First-principles data

MoHfSi (Pnma, no. 62) / DFT-r2SCAN / cell volume per atom: 16.5 A^3/atom
Rb2PdCl3I (Amm2), (110) surface, 6.2 Å film / WC / electron affinity χ: 3.85 eV
LaAcS$_4$, (010)-oriented slab, about 8 Å thick (on the ordered crystal's own axes), with Y for the outermost Ac / DFT-PBEsol / electron affinity χ: 3.45 eV
Ga$_3$CrTi$_4$ (I4/mmm, no. 139), (1 0 0) slab, 10.7 Å film / AM05 / WF: 4.11 eV
Ti2WAl (Fm-3m), neutral Al-on-W antisite, 32-atom cell / DFT-PBEsol / density of states within about 0.4 eV of the Fermi energy: 0.610 states/eV per atom
MgGa2 (P63/mmc), (0001) surface, 6.8 Å film / HISS (remark: doubtful: the cells may differ in a second way, such as a distortion that only some of them made, so their differences needn't come from the stated change) / WF: 3.78 eV
CuAu$_2$ (P$\bar{6}$2m, no. 189), neutral interstitial nitrogen, 27-atom cell / r2SCAN-L / density of states within about 0.4 eV of the Fermi energy: 0.304 states/eV per atom
Sc6P2Te3S (P-1), Se substituting for P, 1 in 6 / DFT (LDA) / density of states within about 0.4 eV of the Fermi energy: 0.490 states/eV per atom
GaHg$_2$AgS$_4$ (I$\bar{4}$2m, no. 121) / DFT (LDA) (remark: doubtful: it includes the strain energy of another functional's geometry) / formation energy: -0.41 eV per atom
Zn$_3$SrSb$_3$ (R$\bar{3}$, no. 148) / DFT-PBEsol (remark: doubtful) / density of states within about 0.4 eV of the Fermi energy: 0.373 states/eV per atom
Cu$_2$Ir$_2$S$_5$O (P1, no. 1) / SevenNet-l3i5 (machine-learned potential) / cell volume per atom: 16.7 A^3/atom
MoSrF$_6$ (Fm$\bar{3}$m, no. 225) / DFT-PBEsol / a-axis length: 8.695 Å